Simulation summary

Q: What does DFT (r2SCAN) give for tetragonal bismuth oxytelluride (I4/mmm) (under uniaxial strain of +1% in the [110] direction)?
A: The elastic strain energy is 0.790 meV atom⁻¹ and the tension-positive uniaxial stress is 1.353 GPa.

Q: What does hybrid DFT (HSE06) give for tetragonal ordered Mg₀.₅Cd₀.₅O (P4/nmm)?
A: The computed bandgap is 2.2 eV.